Computed values

r²SCAN predicts that magnesium cadmium arsenide (Mg2CdAs2) (space group Ibca, no. 73) has a lattice contribution to the thermal conductivity along a at room temperature (Boltzmann transport, r2SCAN functional) of 1.84 W m⁻¹ K⁻¹, a component of the lattice thermal conductivity tensor along b at room temperature (DFT-r2SCAN, BTE) of 1.86 W m⁻¹ K⁻¹, a r2SCAN BTE lattice thermal conductivity along c at room temperature of 1.84 W m⁻¹ K⁻¹, a Λ50 at room temperature (phonon BTE, r2SCAN) of 102.3 nm, an average LTC at room temperature excluding isotope scattering, from r2SCAN Boltzmann transport calculations of 1.86 W m⁻¹ K⁻¹ and a four-phonon contribution to the total scattering rate of heat-carrying phonons at room temperature (BTE, r2SCAN) of 9.6 %.
r²SCAN predicts that KNbMo2Si6N12 (space group P63/mcm, no. 193) has a lattice contribution to the thermal conductivity along a at room temperature (Boltzmann transport, r2SCAN functional) of 79.26 W m⁻¹ K⁻¹, a component of the lattice thermal conductivity tensor along b at room temperature (DFT-r2SCAN, BTE) of 79.26 W m⁻¹ K⁻¹, a r2SCAN BTE lattice thermal conductivity along c at room temperature of 0.95 W m⁻¹ K⁻¹, a Λ50 at room temperature (phonon BTE, r2SCAN) of 82.4 nm, an average LTC at room temperature excluding isotope scattering, from r2SCAN Boltzmann transport calculations of 61.18 W m⁻¹ K⁻¹ and a four-phonon contribution to the total scattering rate of heat-carrying phonons at room temperature (BTE, r2SCAN) of 4.8 %.
r²SCAN gives GaSi2PO2N4 (space group I-42d, no. 122) a lattice contribution to the thermal conductivity along a at room temperature (Boltzmann transport, r2SCAN functional) of 47.73 W m⁻¹ K⁻¹, a component of the lattice thermal conductivity tensor along b at room temperature (DFT-r2SCAN, BTE) of 47.73 W m⁻¹ K⁻¹, a r2SCAN BTE lattice thermal conductivity along c at room temperature of 43.15 W m⁻¹ K⁻¹, a Λ50 at room temperature (phonon BTE, r2SCAN) of 282.3 nm, an average LTC at room temperature excluding isotope scattering, from r2SCAN Boltzmann transport calculations of 47.36 W m⁻¹ K⁻¹ and a four-phonon contribution to the total scattering rate of heat-carrying phonons at room temperature (BTE, r2SCAN) of 2.7 %.
r²SCAN+rVV10 predicts that barium gold phosphide (Ba2AuP) (space group Cmcm, no. 63) has a lattice contribution to the thermal conductivity along a at room temperature (Boltzmann transport, r2SCAN functional) of 0.63 W m⁻¹ K⁻¹, a component of the lattice thermal conductivity tensor along b at room temperature (DFT-r2SCAN, BTE) of 0.54 W m⁻¹ K⁻¹, a r2SCAN BTE lattice thermal conductivity along c at room temperature of 0.78 W m⁻¹ K⁻¹, a Λ50 at room temperature (phonon BTE, r2SCAN) of 2.6 nm, an average LTC at room temperature excluding isotope scattering, from r2SCAN Boltzmann transport calculations of 0.65 W m⁻¹ K⁻¹ and a four-phonon contribution to the total scattering rate of heat-carrying phonons at room temperature (BTE, r2SCAN) of 14.1 %.
r²SCAN gives La3BiO7 (space group Cmcm) a lattice contribution to the thermal conductivity along a at room temperature (Boltzmann transport, r2SCAN functional) of 2.43 W m⁻¹ K⁻¹, a component of the lattice thermal conductivity tensor along b at room temperature (DFT-r2SCAN, BTE) of 3.05 W m⁻¹ K⁻¹, a r2SCAN BTE lattice thermal conductivity along c at room temperature of 4.10 W m⁻¹ K⁻¹, a Λ50 at room temperature (phonon BTE, r2SCAN) of 37.7 nm, an average LTC at room temperature excluding isotope scattering, from r2SCAN Boltzmann transport calculations of 3.20 W m⁻¹ K⁻¹ and a four-phonon contribution to the total scattering rate of heat-carrying phonons at room temperature (BTE, r2SCAN) of 17.0 %.
r²SCAN+rVV10 predicts that PbSn2GeTe4 (space group Cm, no. 8) has a lattice contribution to the thermal conductivity along a at room temperature (Boltzmann transport, r2SCAN functional) of 0.71 W m⁻¹ K⁻¹, a component of the lattice thermal conductivity tensor along b at room temperature (DFT-r2SCAN, BTE) of 1.03 W m⁻¹ K⁻¹, a r2SCAN BTE lattice thermal conductivity along c at room temperature of 0.85 W m⁻¹ K⁻¹, a Λ50 at room temperature (phonon BTE, r2SCAN) of 8.5 nm, an average LTC at room temperature excluding isotope scattering, from r2SCAN Boltzmann transport calculations of 0.85 W m⁻¹ K⁻¹ and a four-phonon contribution to the total scattering rate of heat-carrying phonons at room temperature (BTE, r2SCAN) of 16.0 %.
r²SCAN gives magnesium zinc bromide (MgZnBr4) (space group P21/c, no. 14) a lattice contribution to the thermal conductivity along a at room temperature (Boltzmann transport, r2SCAN functional) of 0.79 W m⁻¹ K⁻¹, a component of the lattice thermal conductivity tensor along b at room temperature (DFT-r2SCAN, BTE) of 0.41 W m⁻¹ K⁻¹, a r2SCAN BTE lattice thermal conductivity along c at room temperature of 0.70 W m⁻¹ K⁻¹, a Λ50 at room temperature (phonon BTE, r2SCAN) of 15.2 nm, an average LTC at room temperature excluding isotope scattering, from r2SCAN Boltzmann transport calculations of 0.64 W m⁻¹ K⁻¹ and a four-phonon contribution to the total scattering rate of heat-carrying phonons at room temperature (BTE, r2SCAN) of 14.0 %.
r²SCAN gives GeSi (space group R-3m, no. 166) a lattice contribution to the thermal conductivity along a at room temperature (Boltzmann transport, r2SCAN functional) of 91.45 W m⁻¹ K⁻¹, a component of the lattice thermal conductivity tensor along b at room temperature (DFT-r2SCAN, BTE) of 91.45 W m⁻¹ K⁻¹, a r2SCAN BTE lattice thermal conductivity along c at room temperature of 81.32 W m⁻¹ K⁻¹, a Λ50 at room temperature (phonon BTE, r2SCAN) of 1080.0 nm, an average LTC at room temperature excluding isotope scattering, from r2SCAN Boltzmann transport calculations of 103.48 W m⁻¹ K⁻¹ and a four-phonon contribution to the total scattering rate of heat-carrying phonons at room temperature (BTE, r2SCAN) of 6.8 %.
r²SCAN gives Li2BeGeS4 (space group Pna21) a lattice contribution to the thermal conductivity along a at room temperature (Boltzmann transport, r2SCAN functional) of 8.25 W m⁻¹ K⁻¹, a component of the lattice thermal conductivity tensor along b at room temperature (DFT-r2SCAN, BTE) of 8.92 W m⁻¹ K⁻¹, a r2SCAN BTE lattice thermal conductivity along c at room temperature of 12.60 W m⁻¹ K⁻¹, a Λ50 at room temperature (phonon BTE, r2SCAN) of 110.9 nm, an average LTC at room temperature excluding isotope scattering, from r2SCAN Boltzmann transport calculations of 10.20 W m⁻¹ K⁻¹ and a four-phonon contribution to the total scattering rate of heat-carrying phonons at room temperature (BTE, r2SCAN) of 6.9 %.
r²SCAN+rVV10 predicts that ZnAl2GeSb4 (space group Pmn21, no. 31) has a lattice contribution to the thermal conductivity along a at room temperature (Boltzmann transport, r2SCAN functional) of 22.24 W m⁻¹ K⁻¹, a component of the lattice thermal conductivity tensor along b at room temperature (DFT-r2SCAN, BTE) of 21.58 W m⁻¹ K⁻¹, a r2SCAN BTE lattice thermal conductivity along c at room temperature of 23.38 W m⁻¹ K⁻¹, a Λ50 at room temperature (phonon BTE, r2SCAN) of 786.5 nm, an average LTC at room temperature excluding isotope scattering, from r2SCAN Boltzmann transport calculations of 22.88 W m⁻¹ K⁻¹ and a four-phonon contribution to the total scattering rate of heat-carrying phonons at room temperature (BTE, r2SCAN) of 14.6 %.
r²SCAN+rVV10 gives GeSi5 (space group P-3m1) a lattice contribution to the thermal conductivity along a at room temperature (Boltzmann transport, r2SCAN functional) of 84.00 W m⁻¹ K⁻¹, a component of the lattice thermal conductivity tensor along b at room temperature (DFT-r2SCAN, BTE) of 84.00 W m⁻¹ K⁻¹, a r2SCAN BTE lattice thermal conductivity along c at room temperature of 41.65 W m⁻¹ K⁻¹, a Λ50 at room temperature (phonon BTE, r2SCAN) of 294.2 nm, an average LTC at room temperature excluding isotope scattering, from r2SCAN Boltzmann transport calculations of 77.74 W m⁻¹ K⁻¹ and a four-phonon contribution to the total scattering rate of heat-carrying phonons at room temperature (BTE, r2SCAN) of 7.0 %.
r²SCAN+rVV10 gives monoclinic As2Se3 (space group P21/c, no. 14) a lattice contribution to the thermal conductivity along a at room temperature (Boltzmann transport, r2SCAN functional) of 1.75 W m⁻¹ K⁻¹, a component of the lattice thermal conductivity tensor along b at room temperature (DFT-r2SCAN, BTE) of 0.69 W m⁻¹ K⁻¹, a r2SCAN BTE lattice thermal conductivity along c at room temperature of 3.19 W m⁻¹ K⁻¹, a Λ50 at room temperature (phonon BTE, r2SCAN) of 17.9 nm, an average LTC at room temperature excluding isotope scattering, from r2SCAN Boltzmann transport calculations of 1.93 W m⁻¹ K⁻¹ and a four-phonon contribution to the total scattering rate of heat-carrying phonons at room temperature (BTE, r2SCAN) of 9.0 %. In the lab, As2Se3 (amorphous) shows a thermal conductivity of 0.205 W/(m K).
r²SCAN+rVV10 predicts that KAsS2 (space group Cc, no. 9) has a lattice contribution to the thermal conductivity along a at room temperature (Boltzmann transport, r2SCAN functional) of 0.78 W m⁻¹ K⁻¹, a component of the lattice thermal conductivity tensor along b at room temperature (DFT-r2SCAN, BTE) of 0.67 W m⁻¹ K⁻¹, a r2SCAN BTE lattice thermal conductivity along c at room temperature of 0.99 W m⁻¹ K⁻¹, a Λ50 at room temperature (phonon BTE, r2SCAN) of 10.1 nm, an average LTC at room temperature excluding isotope scattering, from r2SCAN Boltzmann transport calculations of 0.86 W m⁻¹ K⁻¹ and a four-phonon contribution to the total scattering rate of heat-carrying phonons at room temperature (BTE, r2SCAN) of 11.6 %.
r²SCAN predicts that Rb2GaAlSn4 (space group P21) has a lattice contribution to the thermal conductivity along a at room temperature (Boltzmann transport, r2SCAN functional) of 0.99 W m⁻¹ K⁻¹, a component of the lattice thermal conductivity tensor along b at room temperature (DFT-r2SCAN, BTE) of 1.01 W m⁻¹ K⁻¹, a r2SCAN BTE lattice thermal conductivity along c at room temperature of 0.70 W m⁻¹ K⁻¹, a Λ50 at room temperature (phonon BTE, r2SCAN) of 24.6 nm, an average LTC at room temperature excluding isotope scattering, from r2SCAN Boltzmann transport calculations of 0.90 W m⁻¹ K⁻¹ and a four-phonon contribution to the total scattering rate of heat-carrying phonons at room temperature (BTE, r2SCAN) of 10.0 %.
r²SCAN predicts that Cs5TlSc2(BO3)4 (space group P-1, no. 2) has a lattice contribution to the thermal conductivity along a at room temperature (Boltzmann transport, r2SCAN functional) of 0.64 W m⁻¹ K⁻¹, a component of the lattice thermal conductivity tensor along b at room temperature (DFT-r2SCAN, BTE) of 0.68 W m⁻¹ K⁻¹, a r2SCAN BTE lattice thermal conductivity along c at room temperature of 0.48 W m⁻¹ K⁻¹, a Λ50 at room temperature (phonon BTE, r2SCAN) of 12.7 nm, an average LTC at room temperature excluding isotope scattering, from r2SCAN Boltzmann transport calculations of 0.60 W m⁻¹ K⁻¹ and a four-phonon contribution to the total scattering rate of heat-carrying phonons at room temperature (BTE, r2SCAN) of 17.0 %.
r²SCAN gives Ba2RuO5 (space group I4mm) a lattice contribution to the thermal conductivity along a at room temperature (Boltzmann transport, r2SCAN functional) of 1.79 W m⁻¹ K⁻¹, a component of the lattice thermal conductivity tensor along b at room temperature (DFT-r2SCAN, BTE) of 1.79 W m⁻¹ K⁻¹, a r2SCAN BTE lattice thermal conductivity along c at room temperature of 2.17 W m⁻¹ K⁻¹, a Λ50 at room temperature (phonon BTE, r2SCAN) of 12.2 nm, an average LTC at room temperature excluding isotope scattering, from r2SCAN Boltzmann transport calculations of 1.93 W m⁻¹ K⁻¹ and a four-phonon contribution to the total scattering rate of heat-carrying phonons at room temperature (BTE, r2SCAN) of 9.8 %.
r²SCAN gives indium molybdenum oxide (In6MoO12) (space group R-3, no. 148) a lattice contribution to the thermal conductivity along a at room temperature (Boltzmann transport, r2SCAN functional) of 7.27 W m⁻¹ K⁻¹, a component of the lattice thermal conductivity tensor along b at room temperature (DFT-r2SCAN, BTE) of 7.27 W m⁻¹ K⁻¹, a r2SCAN BTE lattice thermal conductivity along c at room temperature of 6.72 W m⁻¹ K⁻¹, a Λ50 at room temperature (phonon BTE, r2SCAN) of 65.4 nm, an average LTC at room temperature excluding isotope scattering, from r2SCAN Boltzmann transport calculations of 7.10 W m⁻¹ K⁻¹ and a four-phonon contribution to the total scattering rate of heat-carrying phonons at room temperature (BTE, r2SCAN) of 4.0 %.
r²SCAN+rVV10 predicts that LiAg3Si2O6 (space group P21, no. 4) has a lattice contribution to the thermal conductivity along a at room temperature (Boltzmann transport, r2SCAN functional) of 1.49 W m⁻¹ K⁻¹, a component of the lattice thermal conductivity tensor along b at room temperature (DFT-r2SCAN, BTE) of 0.92 W m⁻¹ K⁻¹, a r2SCAN BTE lattice thermal conductivity along c at room temperature of 1.05 W m⁻¹ K⁻¹, a Λ50 at room temperature (phonon BTE, r2SCAN) of 2.1 nm, an average LTC at room temperature excluding isotope scattering, from r2SCAN Boltzmann transport calculations of 1.15 W m⁻¹ K⁻¹ and a four-phonon contribution to the total scattering rate of heat-carrying phonons at room temperature (BTE, r2SCAN) of 14.3 %.
r²SCAN gives ZnGa2GeN4 (space group I-4, no. 82) a lattice contribution to the thermal conductivity along a at room temperature (Boltzmann transport, r2SCAN functional) of 87.99 W m⁻¹ K⁻¹, a component of the lattice thermal conductivity tensor along b at room temperature (DFT-r2SCAN, BTE) of 87.99 W m⁻¹ K⁻¹, a r2SCAN BTE lattice thermal conductivity along c at room temperature of 85.72 W m⁻¹ K⁻¹, a Λ50 at room temperature (phonon BTE, r2SCAN) of 372.0 nm, an average LTC at room temperature excluding isotope scattering, from r2SCAN Boltzmann transport calculations of 97.98 W m⁻¹ K⁻¹ and a four-phonon contribution to the total scattering rate of heat-carrying phonons at room temperature (BTE, r2SCAN) of 3.4 %.
r²SCAN+rVV10 predicts that Cd2SbAs (space group Pca21, no. 29) has a lattice contribution to the thermal conductivity along a at room temperature (Boltzmann transport, r2SCAN functional) of 1.00 W m⁻¹ K⁻¹, a component of the lattice thermal conductivity tensor along b at room temperature (DFT-r2SCAN, BTE) of 1.25 W m⁻¹ K⁻¹, a r2SCAN BTE lattice thermal conductivity along c at room temperature of 1.02 W m⁻¹ K⁻¹, a Λ50 at room temperature (phonon BTE, r2SCAN) of 57.7 nm, an average LTC at room temperature excluding isotope scattering, from r2SCAN Boltzmann transport calculations of 1.09 W m⁻¹ K⁻¹ and a maximum directional lattice thermal conductivity at room temperature from the Boltzmann transport equation with r2SCAN of 1.25 W m⁻¹ K⁻¹.
r²SCAN gives Ag2CdGeTe4 (space group Pc) a lattice contribution to the thermal conductivity along a at room temperature (Boltzmann transport, r2SCAN functional) of 0.86 W m⁻¹ K⁻¹, a component of the lattice thermal conductivity tensor along b at room temperature (DFT-r2SCAN, BTE) of 0.78 W m⁻¹ K⁻¹, a r2SCAN BTE lattice thermal conductivity along c at room temperature of 0.94 W m⁻¹ K⁻¹, a Λ50 at room temperature (phonon BTE, r2SCAN) of 69.2 nm, an average LTC at room temperature excluding isotope scattering, from r2SCAN Boltzmann transport calculations of 0.87 W m⁻¹ K⁻¹ and a four-phonon contribution to the total scattering rate of heat-carrying phonons at room temperature (BTE, r2SCAN) of 22.2 %.
r²SCAN+rVV10 predicts that Bi2AsS2 (space group C2/m, no. 12) has a lattice contribution to the thermal conductivity along a at room temperature (Boltzmann transport, r2SCAN functional) of 1.19 W m⁻¹ K⁻¹, a component of the lattice thermal conductivity tensor along b at room temperature (DFT-r2SCAN, BTE) of 3.48 W m⁻¹ K⁻¹, a r2SCAN BTE lattice thermal conductivity along c at room temperature of 1.30 W m⁻¹ K⁻¹, a Λ50 at room temperature (phonon BTE, r2SCAN) of 24.3 nm, an average LTC at room temperature excluding isotope scattering, from r2SCAN Boltzmann transport calculations of 2.01 W m⁻¹ K⁻¹ and a four-phonon contribution to the total scattering rate of heat-carrying phonons at room temperature (BTE, r2SCAN) of 12.0 %.
r²SCAN+rVV10 predicts that InSiAs (space group Imm2) has a lattice contribution to the thermal conductivity along a at room temperature (Boltzmann transport, r2SCAN functional) of 22.25 W m⁻¹ K⁻¹, a component of the lattice thermal conductivity tensor along b at room temperature (DFT-r2SCAN, BTE) of 14.40 W m⁻¹ K⁻¹, a r2SCAN BTE lattice thermal conductivity along c at room temperature of 17.17 W m⁻¹ K⁻¹, a Λ50 at room temperature (phonon BTE, r2SCAN) of 219.8 nm, an average LTC at room temperature excluding isotope scattering, from r2SCAN Boltzmann transport calculations of 18.05 W m⁻¹ K⁻¹ and a Γ_4ph/Γ_total of heat-carrying phonons (r2SCAN+vdW, 300 K) of 14 %.
r²SCAN+rVV10 predicts that potassium silver aluminum oxide (K3AgAl4O8) (space group P21, no. 4) has a lattice contribution to the thermal conductivity along a at room temperature (Boltzmann transport, r2SCAN functional) of 1.37 W m⁻¹ K⁻¹, a component of the lattice thermal conductivity tensor along b at room temperature (DFT-r2SCAN, BTE) of 1.52 W m⁻¹ K⁻¹, a r2SCAN BTE lattice thermal conductivity along c at room temperature of 1.38 W m⁻¹ K⁻¹, a Λ50 at room temperature (phonon BTE, r2SCAN) of 1.0 nm, an average LTC at room temperature excluding isotope scattering, from r2SCAN Boltzmann transport calculations of 1.42 W m⁻¹ K⁻¹ and a four-phonon contribution to the total scattering rate of heat-carrying phonons at room temperature (BTE, r2SCAN) of 18.4 %.